Calculated properties

orthorhombic Y3Si4 [Cmcm]
functional: OFR2
density of states within about 0.4 eV of the Fermi level: 0.366 states/eV per atom

monoclinic Al6PtRh5 [C2/m]
functional: optB88-vdW
density of states within about 0.4 eV of the Fermi level: 0.335 states/eV per atom

hexagonal Ti4C2PSe [P-6m2], substitutional silicon impurity at the carbon site, 1 in 8
functional: DFT (r2SCAN)
density of states within about 0.4 eV of the Fermi level: 0.418 states/eV per atom

hexagonal potassium nitride [P6_3/mcm], substitutional oxygen impurity at the nitrogen site, 1 in 6
functional: vdW-DF2
density of states within about 0.4 eV of the Fermi level: 0.813 states/eV per atom

Nb13W3 [Amm2], neutral Nb vacancy (site 7 of 7), 32-atom cell
functional: rev-vdW-DF2
density of states within about 0.4 eV of the Fermi level: 1.127 states/eV per atom

orthorhombic MoNbTa2B4 [Amm2]
functional: BEEF-vdW
density of states within about 0.4 eV of the Fermi level: 0.324 states/eV per atom

tetragonal Fe4ScP2 [P4_2/mnm], substitutional platinum impurity at the iron site, 1 in 16
functional: hybrid DFT (HSE06)
density of states within about 0.4 eV of the Fermi level: 0.273 states/eV per atom
spin polarisation near the Fermi level: -42.87 %
net spin moment of the cell: 41.15 μB
largest spin moment on one atom: 3.052 μB

orthorhombic Ir5La2B4 [Fmmm]
functional: optB86b-vdW
density of states within about 0.4 eV of the Fermi level: 0.279 states/eV per atom